Computed values

* 4H-CSi, O(i), 4H polytype, charge +1, spin 1/2, about Cs symmetry, nucleus: C with 4 Si at 1.85 to 1.90 Å, 2.78 Å from the atom with the most spin, mean of 2 alike: r2SCAN on HSE06 geometries (remark: in a test radical the isotropic part was over 25% off the all-electron value) ¹³C Fermi contact term a 20.6 MHz, anisotropic ¹³C HFC A_aniso (A∥ = A_iso + 2A_aniso) 3.66 MHz
* C in Fd-3m, Cu on C's site, charge -1, spin 1, about C2v symmetry, nucleus: C with 4 C at 1.54 to 1.56 Å, 2.86 Å from the atom with the most spin, mean of 2 alike: HSE06 ¹³C Fermi contact term a 5.20 MHz, anisotropic ¹³C HFC A_aniso (A∥ = A_iso + 2A_aniso) 0.63 MHz, integrated spin magnetization in the atom's Voronoi volume 0.008 electrons, s contribution to the site's PAW-sphere spin magnetisation 0.001 electrons, N_p↑ − N_p↓ in the atom's PAW sphere 0.004 electrons